{"formula": "amorphous Al2O3 with 7.2 OH per nm²", "case": "surface Al atom (bonded to 5 O, and to N of the adsorbate; 1.8 Å below the adsorbate-free surface's top heavy atom) beside intact adsorbed SiH(NMe2)3, coverage 0.90 per nm²", "xc": "HSE06 ΔSCF on r2SCAN+rVV10 geometries", "remark": "its lab check passed, but had no case like this; one small patch, and a learned potential made the glass; the surface is metastable, as it has a lower form", "Al 2p3/2 relative binding energy (substrate line set to zero) [eV]": 0.67}